DFT results

near-interface C_O in an a-HfO2/a-In3GaZn2O8 stack, 6.4 Å into the amorphous In3GaZn2O8 from interface 2
functional: HISS
remark: one site in one model; one charge is only metastable; includes a wider rearrangement of the stack; the same calculation in HSE06 missed its lab check
(+6/+5) charge transition level above the VBM of amorphous In3GaZn2O8: 4.73 eV

initially bare α-Al2O3(0001), after replacing 2.9 O per nm² by 2 Cl each, 1.37 nm² cell
functional: r2SCAN+rVV10
remark: a rebuilt layer, which a real surface needn't reach; from a provisional projection
mean ICOHP in the starting surface of the aluminum–oxygen back bonds that remain intact, surface Al subsequently bonded to 1 added Cl: -6.14 eV
mean ICOHP of the intact Al–O back bonds after modification, for surface Al bonded to 1 added Cl: -5.62 eV

InP(110) (clean surface), C atom (bonded to H, N and C; one of 2 alike) of intact adsorbed pyridine, coverage 0.68 per nm²
functional: PBEsol ΔSCF on r2SCAN+rVV10 geometries
remark: its lab check passed, but had no case like this; less sure, as electrons probably drifted into a level that the hole pulls down
E_B(C 1s) (adsorbate-free surface E_vac = 0, calibrated to one experimental line): 291.05 eV

polar orthorhombic HfO2 (space group Pca2_1) with 3.12% of the cations replaced by Y and 3.12% by V, stress-free, one quasi-random Hf30YVO64 cell
functional: LDA
remark: not checked against measurements
a-axis length: 5.193 Å
lattice constant b: 4.977 Å
unit-cell parameter c: 5.002 Å